Y$_3$Se$_4$ (#139) by r2SCAN+rVV10 -> average net Bader charge per Y atom 1.86 e, average net Bader charge per Se atom -1.40 e
Y$_2$Ni$_5$Zn$_5$ (#47) by r2SCAN -> average net Bader charge per Y atom 1.69 e, average net Bader charge per Ni atom -0.53 e, average net Bader charge per Zn atom -0.14 e
ZnCoP$_2$O$_7$ (#5) by r2SCAN+U -> average net Bader charge per Zn atom 1.47 e, average net Bader charge per Co atom 1.50 e, average net Bader charge per P atom 3.90 e, average net Bader charge per O atom -1.54 e
NaTlCl2 (R-3m) by r2SCAN+rVV10 -> average net Bader charge per Na atom 0.88 e, average net Bader charge per Tl atom 0.71 e, average net Bader charge per Cl atom -0.80 e
CsLiGeP2 (C2/m) by r2SCAN+rVV10 -> average net Bader charge per Cs atom 0.75 e, average net Bader charge per Li atom 0.86 e, average net Bader charge per Ge atom 0.66 e, average net Bader charge per P atom -1.14 e
YHfFe10 (Pmmm) by r2SCAN -> average net Bader charge per Y atom 1.65 e, average net Bader charge per Hf atom 1.61 e, average net Bader charge per Fe atom -0.33 e
Sr2RhIrSn4 (Amm2) by r2SCAN -> average net Bader charge per Sr atom 1.37 e, average net Bader charge per Rh atom -1.12 e, average net Bader charge per Ir atom -1.49 e, average net Bader charge per Sn atom -0.03 e
RbTl$_2$PaF$_8$ (#119) by r2SCAN -> average net Bader charge per Rb atom 0.92 e, average net Bader charge per Tl atom 0.91 e, average net Bader charge per Pa atom 3.28 e, average net Bader charge per F atom -0.75 e
VMoS4 (P-6m2) by r2SCAN+rVV10 -> average net Bader charge per V atom 1.51 e, average net Bader charge per Mo atom 1.31 e, average net Bader charge per S atom -0.71 e
Na2CaNpSe4 (P2/m) by r2SCAN+rVV10 -> average net Bader charge per Na atom 0.86 e, average net Bader charge per Ca atom 1.49 e, average net Bader charge per Np atom 1.92 e, average net Bader charge per Se atom -1.28 e
AuBi$_2$As (#166) by r2SCAN+rVV10 -> average net Bader charge per Au atom -0.66 e, average net Bader charge per Bi atom 0.60 e, average net Bader charge per As atom -0.54 e
NaAgCO$_3$ (#15) by r2SCAN -> average net Bader charge per Na atom 0.90 e, average net Bader charge per Ag atom 0.56 e, average net Bader charge per C atom 2.35 e, average net Bader charge per O atom -1.27 e
SrNi$_2$Al$_9$ (#141) by r2SCAN -> average net Bader charge per Sr atom 1.28 e, average net Bader charge per Ni atom -2.66 e, average net Bader charge per Al atom 0.45 e
KMnCl3 (Pm-3m) by r2SCAN+U -> average net Bader charge per K atom 0.90 e, average net Bader charge per Mn atom 1.47 e, average net Bader charge per Cl atom -0.79 e
HfAl$_7$ (#225) by r2SCAN -> average net Bader charge per Hf atom 0.75 e, average net Bader charge per Al atom -0.11 e
Pb₂CeCrO₆ (P2₁/c) by r2SCAN+U -> average net Bader charge per Pb atom 1.38 e, average net Bader charge per Ce atom 2.35 e, average net Bader charge per Cr atom 2.10 e, average net Bader charge per O atom -1.20 e